Calculated properties

According to DSH, As1 B3 N2 (I-4m2) (-2.4% uniaxial strain along [001]) has a theoretical minimum direct band gap of 2.023 eV.

According to r2SCAN, Al1 As2 B1 (P-4m2) (on the lattice of AlBP2) has an electron effective mass m* of 0.40 m_e.

According to PBEsol, Al1 Ga3 N2 Sb2 (Cm) (remark: doubtful) has a DOS near EF (about ±0.2 eV) of 0.150 states/eV per atom.

According to PBEsol, ZrPdIn (P63/mmc) has a minimum optical phonon frequency ω_min at the Γ point (imaginary modes negative) of 64.45 cm⁻¹.